{"formula": "K2AuAl3Te6 (potassium gold aluminum telluride)", "sg": "C2/c, #15", "xc": "r²SCANh", "volume [Å³ per atom]": 33.9}
{"formula": "Ta2Cr4Si5 (tantalum chromium silicide)", "sg": "Ibam, #72", "xc": "PBEsol", "formation energy [eV per atom]": -0.52}